DFT results

Formula & Space group & Method & Result \\
\hline
CSi11 & Pmm2, #25 & PET-OMAD-S (machine-learned potential) & shear modulus (Hill average) 56.59 GPa; Young's modulus (Hill average) 142.2 GPa; Poisson's ratio (Hill average) 0.257; Vickers hardness (empirical estimate) 8.545 GPa; longitudinal speed of sound in a polycrystal 8.385 km/s; transverse speed of sound in a polycrystal 4.798 km/s \\
In3AuSb4 & I-42m & DFT-r2SCAN & volume 33.7 Å³/atom \\